compound	case	method	remark	reaction barrier referenced to the separately adsorbed reactants [eV]
conversion of adsorbed CH3C(CH)CC(CH2)CH3 and adsorbed oxygen into adsorbed CH3C(CH)CC(CH)CH3 and adsorbed OH on Ru(10-11)	-	rev-vdW-DF2	this method missed its lab check	1.45
the reaction HCOOH* + Cl* → HCOO* + HCl* on Mo(110) precovered with 5.3 Cl per nm²	1.12 nm² cell	rev-vdW-DF2	this method missed its lab check on clean surfaces' barriers; the layer rearranges into a higher form than its reference, and a lower one may exist; only an estimate, as no saddle converged	0.92
the reaction H2O* + Cl* → HCl* + OH* on Rh(111)	-	RPBE//rev-vdW-DF2	only an estimate, as no saddle converged; the top lies below the separated reactants or products	1.30
the reaction Si3H8* + F* → SiH3SiH2SiH2* + HF* on Si-terminated tetragonal MoSi2(112)	-	RPBE//rev-vdW-DF2	-	2.16
reaction Ti(N(CH3)2)2Cl* + AlH(CH3)2Cl* → Ti(N(CH3)2)2(CH3)Cl* + AlH(CH3)Cl* on Al-terminated γ-TiAl(110)	-	RPBE//rev-vdW-DF2	a bond is so stretched that an adsorbate may be little more than its pieces; a lower path, on which other bonds change too, may exist; the barrier may be far too high, as the path may not begin at the reactant's lowest pose	1.70
reaction Ni(dmap)* + H* → Ni* + Hdmap* on Ni(111)	Hdmap: 1-dimethylamino-2-propanol, dmap: 1-dimethylamino-2-propoxide	r²SCAN+rVV10//rev-vdW-DF2	the same calculation in rev-vdW-DF2 missed its lab check	1.83
Langmuir–Hinshelwood step ScBr3(a) + Al(a) → ScBr2(a) + AlBr(a) on the Al/Sc-terminated (111) face of Al3Sc	-	r²SCAN+rVV10//rev-vdW-DF2	the same calculation in rev-vdW-DF2 missed its lab check	0.95
conversion of adsorbed CH2CNCH and adsorbed oxygen into adsorbed CHCNCH and adsorbed OH on Ir(111)	-	r²SCAN+rVV10//rev-vdW-DF2	the same calculation in rev-vdW-DF2 missed its lab check	1.23
conversion of adsorbed CH3C(CH3)N and adsorbed oxygen into adsorbed CH3C(CH2)N and adsorbed OH on Co(0001)	-	optB88-vdW//rev-vdW-DF2	the same calculation in rev-vdW-DF2 missed its lab check	1.03
conversion of adsorbed CH2CH and adsorbed oxygen into adsorbed CH2C and adsorbed OH on Pt(111)	-	rev-vdW-DF2	this method missed its lab check	1.37
reaction TiCpCl2* + Al(CH3)2Cl2* → Ti(CH3)CpCl2* + Al(CH3)Cl2* on Al-terminated Al3Ti(110)	-	RPBE//rev-vdW-DF2	only an estimate, as no saddle converged; further bonds break past the saddle	2.18
the reaction HfCl4* + H* → HfCl3* + HCl* on Hf/N-terminated HfN(100)	-	r²SCAN+rVV10//rev-vdW-DF2	the same calculation in rev-vdW-DF2 missed its lab check; the program warned about an electronic state; freeing the products takes more than this barrier; probably too high; only an estimate, as no saddle converged; a reactant or product has no intact minimum	3.18
Rh(PF3)2 + AlH3Cl → RhH(PF3)2 + AlH2Cl reaction with all species adsorbed on Al/Rh-terminated RhAl(110)	-	optB88-vdW//rev-vdW-DF2	the same calculation in rev-vdW-DF2 missed its lab check; only an estimate, as no saddle converged	1.80
reaction SiH4* + Br* → SiH3* + HBr* on Si-terminated ZrSi2(021) (axes c < a < b)	-	RPBE//rev-vdW-DF2	a lower path, on which other bonds change too, may exist	1.70
elementary step NH3* + Cl* → NH2* + HCl* on Co/Si-terminated CoSi(100)	-	optB88-vdW//rev-vdW-DF2	the same calculation in rev-vdW-DF2 missed its lab check	1.15
elementary step NH3* + I* → NH2* + HI* on Al/Ir-terminated IrAl(110)	-	r²SCAN+rVV10//rev-vdW-DF2	the same calculation in rev-vdW-DF2 missed its lab check	1.85
Al(CH3CH(CH2)CH3)3* + Ta(CH3)3Cl2* → Al(CH3CH(CH2)CH3)3Cl* + Ta(CH3)3Cl* on the Al-terminated Al3Ta(110) surface	-	r²SCAN+rVV10//rev-vdW-DF2	the same calculation in rev-vdW-DF2 missed its lab check; an adsorbed state has a lower form, perhaps behind a barrier; a lower minimum lies just before the saddle; the top lies below the separated reactants or products	-0.25